Calculated properties

Calculations on the magnesium–vacancy complex (Mg_Ti–Va_O) in rutile titanium dioxide (charge -1, spin 1/2, about C1 symmetry, nucleus: Ti with 6 O at 1.88 to 2.02 Å, 2.93 Å from the atom with the most spin) with DFT-HSE06 (remark: hardly checked against measurements for such a metal; much of the isotropic part may be the PAW potential's error; the orbital term is left out, and may be large) yield a principal ⁴⁷Ti hyperfine value (smallest in size) of 0.00 MHz, a principal ⁴⁷Ti hyperfine value (middle in size) of 0.85 MHz, a principal ⁴⁷Ti hyperfine value (largest in size) of -1.71 MHz and a core-polarization part of the isotropic ⁴⁷Ti hyperfine coupling of 3.06 MHz.
With DFT-HSE06, we obtain for a substitutional ruthenium impurity at the titanium site in antiferrodistortive strontium titanate (charge +1, spin 3/2, about C1 symmetry, nucleus: Ti with 6 O at 1.87 to 2.04 Å, 3.93 Å from the atom with the most spin, mean of 3 alike) (remark: hardly checked against measurements for such a metal; some of the distortion may be the host's own) a principal ⁴⁷Ti hyperfine value (smallest in size) of 0.49 MHz, a principal ⁴⁷Ti hyperfine value (middle in size) of 0.54 MHz, a principal ⁴⁷Ti hyperfine value (largest in size) of 0.56 MHz and a core-polarization part of the isotropic ⁴⁷Ti hyperfine coupling of 0.01 MHz.